Formula & Symmetry & Case & Functional & Result \\
\hline
CaIrSi3 & I4mm & crystal structure from r2SCAN & PBEsol & product of bulk resistivity and electron mean free path for current along a, with constant mean free path 17.2 ×10⁻¹⁶ Ω m²; resistivity–mean free path product for transport along c, constant-λ approximation 13.1 ×10⁻¹⁶ Ω m²; ρλ product (constant mean free path, from the direction-averaged conductivity) 15.6 ×10⁻¹⁶ Ω m² \\
Y2B3C2 & Cmmm & r2SCAN structure, axes a < c < b & LAK & product of bulk resistivity and electron mean free path for current along a, with constant mean free path 16.1 ×10⁻¹⁶ Ω m²; product of bulk resistivity and electron mean free path for current along b, with constant mean free path 10.5 ×10⁻¹⁶ Ω m²; resistivity–mean free path product for transport along c, constant-λ approximation 17.7 ×10⁻¹⁶ Ω m²; ρλ product (constant mean free path, from the direction-averaged conductivity) 14.0 ×10⁻¹⁶ Ω m² \\